r2SCAN predicts that a V_O–2F complex near the o-Hf0.5Zr0.5O2(100)/a-Al2O3 interface (depth in a-Al2O3 = 0.7 Å, relative to interface 1) (remark: one site in one model; not checked against measurements) has a binding energy (positive if bound) relative to 2 separate atoms of interstitial F 4.5 Å into the amorphous Al2O3 (Fermi level at the CBM of orthorhombic Hf0.5Zr0.5O2) of 2.32 eV.

HSE06 predicts that Li_Al–Mg_Al in wurtzite AlN (P6_3mc) (most stable geometry for each charge state) (remark: the spin is unsure; not checked against measurements) has a hydrostatic strain-induced shift in formation energy for charge state q = 0 at ΔV/V = -1.5% of 181 meV, a hydrostatic strain-induced shift in formation energy for charge state q = 0 at ΔV/V = +1.5% of -188 meV, a strain-induced shift in formation energy under -2% in-plane biaxial strain on (001), charge state q = 0 of 418 meV, a strain-induced shift in formation energy under +2% in-plane biaxial strain on (001), charge state q = 0 of -535 meV, a formation energy at -1% strain under [100] uniaxial stress relative to the unstrained crystal, charge state 0, energetically most favourable orientation of 77 meV and a formation energy at +1% strain under [100] uniaxial stress relative to the unstrained crystal, charge state 0, energetically most favourable orientation of -93 meV.

HISS gives the F_O defect in a-In-Ga-Zn-O with a cation ratio of In:Ga:Zn = 1:1:2 (at the oxygen site bound to zinc at 1.97 and 2.07 Å and to indium at 2.13 and 2.29 Å prior to defect formation) (remark: a learned potential made the glass; not checked against measurements; one site in one model) a Fermi level, counted upwards from the conduction band minimum, at which the ion takes two electrons and parts into a neutral O vacancy and a distant ion (charge +1) of 0.32 eV.

RPBE on r2SCAN geometries predicts that vacancy-assisted cadmium migration in TaC (Fm-3m) (substitutional on the Ta site, paired with V_Ta) (remark: not checked against measurements; an upper bound; activation energies built on it missed their lab check) has a migration energy for three-dimensional diffusion of 4.97 eV and an E_saddle,max (solute hops) − E_min (solute–vacancy pair) of 1.20 eV.

ωB97X-D3(BJ) gives the reactant complex of the gas-phase ligand exchange Ti(CH3)Cl3 + Al(N(CH3)2)3 → Ti(N(CH3)2)(CH3)Cl2 + Al(N(CH3)2)2Cl (singlet) a d(Al–Cl) for the bond formed by the reaction of 3.81 Å and a bond order (Mayer) of the Al–Cl bond formed on going from reactants to products of 0.00.

DD-PBE0 on HSE06 geometries gives Sn_Ge–H_i in zinc-blende SiGe (F-43m) (an ordered alloy, charge 0, spin 1/2, about C3v symmetry, nucleus: Ge with 4 Si at 2.39 to 2.41 Å and 1 H at 2.74 Å, 3.88 Å from the atom with the most spin, mean of 3 alike) (remark: this charge is never the stable one; sensitive to the k-mesh; rough, as it's sensitive to the k-mesh; the isotropic part lacks core polarization) an isotropic hyperfine coupling A_iso of the ⁷³Ge nucleus of -8.45 MHz and a b(⁷³Ge) (hyperfine tensor with A∥ = a + 2b) of -1.55 MHz.

r2SCAN+rVV10 gives the reaction Si2H6(g) → SiH3* + SiH3* (dissociative adsorption; SiH3 goes to the Si atom and SiH3 to the C atom) at two bonded surface atoms (bare Si and bare C) on otherwise H-covered 4H-SiC(11-20) (1.07 nm² cell) (remark: its k-points omit Γ, so the gap may be too wide) a calculated E_LUMO − E_HOMO of the thin slab before the step (surface states counted) of 2.01 eV and a calculated thin-slab band gap including surface states after the reaction and removal of any gaseous product of 3.89 eV.

r2SCAN gives Al_In–Mo_In in c-In2O3 (charge +3, on the In site with 6 O at 2.18 Å and the In site with 6 O at 2.13 to 2.23 Å, atom: Al with 5 O at 1.85 to 1.97 Å, part of the defect) a ground-state Bader charge of Al of 2.51 e.

rev-vdW-DF2 predicts that the Sn_Zr defect 4.3 Å beneath the Si-terminated (021) surface of ZrSi2 (c < a < b setting) has a height of the tin atom over the uppermost atoms of the pristine surface of -4.30 Å, a Sn displacement from the ideal lattice site of 0.32 Å, a distance between Sn and the closest Si atom of 2.72 Å, a partial charge on Sn from Bader analysis of 0.39 e and a largest host-lattice atomic displacement u_max of 0.25 Å.

LC-ωPBE-D3(BJ)/SMD//B3LYP-D4 predicts that the aqueous oxidation of the Si-C bond of Si(OH)2F-CH3 (a cluster model of a low-k organosilicate) by H2O2 with F⁻ (3 further explicit waters, etchant at 1 mol/L, its parts already together, multistep oxidation) (remark: this method missed its lab check) has a ΔG(separated reactants → reactant complex) at 25 °C of 6.3 kJ mol⁻¹, a Gibbs free energy of the first transition state (Si-O bond formation and 2 H transfers) relative to the separated reactants at 25 °C of 60.0 kJ mol⁻¹, a ΔG(separated reactants → intermediate adduct) at 25 °C of 58.5 kJ mol⁻¹, a ΔG‡_TS2 vs. infinitely separated reactants, C-O formation, Si-C and O-O scission, H transfer, 25 °C of 169.1 kJ mol⁻¹ and a ΔG_PC relative to isolated reactants (T = 25 °C) of -321.7 kJ mol⁻¹.

r2SCAN+rVV10 predicts that one adsorbed chromium atom at a step with a triangular microfacet (B type) on the (111) surface of copper has a closest Cu contact distance at the base of the step of 2.57 Å, an atoms-in-molecules (Bader) charge at the step foot of 0.58 e and a Hirshfeld local magnetic moment magnitude at the bottom of the step of 4.39 Bohr magnetons.

PBEsol (partly with r2SCAN force constants) + T-matrix and Boltzmann transport predicts that Fe_In in GaInZnO4 (R3m) (ordered cell, q = +1, 4 unpaired spins, no phonon-electron scattering, n_def = 1e20 cm⁻³, 300 K, BTE-RTA) (remark: the same calculation in r2SCAN missed its lab check on dopants that give free carriers; the defect's scattering is probably a little low; leaves out scattering by the defect's spin or reorientation; the change in the bonds probably reaches beyond the atoms calculated; the real, disordered material conducts heat much less well) has a frequency up to which the spectral thermal conductivity integrates to 50% of κ_lat of 1.3 THz and a phonon mean free path at 50% cumulative thermal conductivity of 200 nm.